Computed values

cubic perovskite LaAlO$_3$, under uniaxial strain of +1.6% in the [111] direction | SCAN | energy relative to the unstrained cell 3.342 meV/atom | uniaxial stress, positive in tension 6.117 GPa
NaFe2O3 in P-3m1, -0.75% uniaxial strain along [1-100] | PBE (remark: not the ground state) | mean transverse strain 0.227 %